Q: What does r²SCAN give for ZrHfSbP (0001) (space group P63mc) (outermost layer half a plane of Sb, subsurface Zr)?
A: The work function is 5.21 eV.

Task: estimate the r2SCAN+rVV10 with HSE06 band edges result for an As vacancy defect (Vac_As) in GeSi2As3 (space group C2/m) (site 4i at 0.34 0 0.95, in the growth that favours it most) (remark: further charges may be stable).
Answer: midgap formation energy 1.87 eV

Task: estimate the r2SCAN+rVV10 with HSE06 band edges result for a H vacancy defect (Vac_H) in Zr(HPO4)2·H2O (space group P21/c) (site 4e at 0.31 0.72 0.83, in the growth that favours it most) (remark: further charges may be stable; The perfect crystal gains by a distortion that a defect or a carrier set off in another calculation, so it is probably unstable at 0 K, and these numbers are for the undistorted form).
Answer: midgap formation energy 0.26 eV

Task: estimate the HSE result for C on N's site next to interstitial H in wurtzite AlN (space group P63mc) (remark: shallow levels aren't counted).
Answer: lowest stable charge state q_min -2 e